DFT results

Q: What does DFT-r2SCAN give for an O atom (bonded to 1 In and 3 Zn; 3.64 Å from the defect) at an O vacancy holding one H (charge -1; as H on metal; the missing O was bonded to 2 In, 1 Ga and 1 Zn; nearest metals Zn at 2.1 Å, Ga at 2.2 Å, In at 2.6 Å, Ga at 3.2 Å and In at 3.2 Å) in low-density amorphous InGaZnO4 (4.75 g/cm³) (remark: not checked against measurements; a learned potential made the glass; it may ionize in a larger cell; metals trap two of the electrons, and in HSE06 such forms are almost never as stable as charge +1; includes a lasting rearrangement of the glass; without the cell's charged background, about 0.2 eV higher per unit of positive charge; with the core hole its sign may differ)?
A: The initial-state O 1s core-level shift (CLS) from the mean O binding energy in the defect-free film is -0.19 eV and the change in the atom's initial-state O 1s binding energy on introducing the defect is 0.04 eV.